Calculated properties

rutile F2Mg (P4_2/mnm, #136), substitutional boron on the magnesium site (B(Mg)) / HSE / distance from the B atom to its nearest neighbour, F (charge +1): 1.38 Å / displacement of the B atom from the lattice site (charge +1): 0.67 Å / distance from the B atom to its nearest neighbour, F (charge 0): 1.45 Å / displacement of the B atom from the lattice site (charge 0): 0.61 Å / distance from the B atom to its nearest neighbour, F (charge -1): 1.43 Å / displacement of the B atom from the lattice site (charge -1): 1.47 Å
gas-phase reaction InH3(PMe3) → InH3 + PMe3 / a collision-limit estimate on ωB97M(2)//PBE0-D3(BJ) (remark: not checked against measurements) / log10 of an upper bound on the high-pressure rate constant in s⁻¹ (200 °C): 7.4 / log10 of an upper bound on the high-pressure rate constant in s⁻¹ (300 °C): 9.1 / log10 of an upper bound on the high-pressure rate constant in s⁻¹ (400 °C): 10.2
hydroxylated α-quartz SiO2(0001) (9.7 geminal silanols/nm²), etch step (*O)2SiF(OH) + HF(g) → (*O)2SiF2 + H2O(g) (HF replacing OH), 1.44 nm² cell / HSE06-D3(BJ)//r²SCAN+rVV10 with a CCSD(T) cluster correction (remark: not checked against measurements) / adsorption energy before reaction (negative if bound): -0.47 eV / reaction energy (from the separated reactants to the separated products): 0.09 eV / reaction energy (from the separated reactants to the adsorbed products, before desorption): -0.15 eV / desorption energy of the gaseous product: 0.24 eV
2H-MoSe2, phosphorus at an interstitial site (P(i)) / r²SCAN+rVV10 / distance from the P atom to its nearest neighbour, Se (charge -1): 2.06 Å